First-principles data

formula & case & theory & shortest bond from adsorbate P to surface Ru [Å] & largest-magnitude change in P-Cl bond length on adsorption (signed) [Å] \\
\hline
PCl$_{3}$ adsorbed on Ru(0001) bearing a monolayer H overlayer in fcc hollows & adsorbed as the whole molecule, 0.99 per square nanometre & r²SCAN+rVV10 & 2.23 & -0.015 \\